Computed values

When orthorhombic Ca2CoIr2 (Immm) is calculated with r²SCAN, the Ir–Ir nearest-neighbor distance is 2.47 angstrom, the NN Co–Ir separation is 2.51 angstrom and the NN Ca–Ir separation is 3.05 angstrom.

When tetragonal V3RhAu (I4mm) is calculated with r²SCAN + SOC, the μ_orb of Rh (spins ∥ c) is 0.000 μ_B and the orbital magnetic moment of rhodium with spins along [1 −1 0] is -0.003 μ_B.